Within HSE06-D3(BJ) on r²SCAN+rVV10 geometries, the intermediate structure of parallel bilayer WS2 halfway between the AbA BcB and AbA CaC configurations (out-of-plane pressure of 4 GPa, stacking labeled bottom to top, anions in uppercase) (remark: not checked against measurements; sensitive to the layer spacing, which this method didn't relax) is found to have a ΔE (ΔH under pressure) vs. AbA BcB stacking of 48.45 meV per unit cell.

Within optB86b-vdW, a parallel bilayer of MoS2 midway between AbA BcB and AbA CaC stacking (under a vertical pressure of 0.5 GPa, sites lettered from the bottom, anions in capitals) (remark: not checked against measurements; sensitive to the choice of valence shells) is found to have a ΔE (ΔH under pressure) vs. AbA BcB stacking of 18.50 meV per unit cell and an interlayer separation measured between the facing planes of atoms of 3.091 Å.

Within r²SCAN+rVV10, the intermediate structure of parallel bilayer WSe2 halfway between the AbA BcB and AbA CaC configurations (out-of-plane pressure of 8 GPa, stacking labeled bottom to top, anions in uppercase) (remark: not checked against measurements) is found to have a ΔE (ΔH under pressure) vs. AbA BcB stacking of 59.80 meV per unit cell and an interlayer separation measured between the facing planes of atoms of 2.830 Å.

the on-top (AbA AbA) configuration of parallel double-layer MoSe2 (out-of-plane pressure of 4 GPa, stacking labeled bottom to top, anions in uppercase) was studied in HSE06-D3(BJ) on r²SCAN+rVV10 geometries (remark: not checked against measurements; sensitive to the layer spacing, which this method didn't relax), where its ΔE (ΔH under pressure) vs. AbA BcB stacking equals 289.54 meV per unit cell.

Within r²SCAN+rVV10, a parallel bilayer of H-MoTe2 midway between AbA BcB and AbA CaC stacking (out-of-plane pressure of 1 GPa, stacking labeled bottom to top, anions in uppercase) (remark: not checked against measurements) is found to have a ΔE (ΔH under pressure) vs. AbA BcB stacking of 27.20 meV per unit cell and an interlayer separation measured between the facing planes of atoms of 3.541 Å.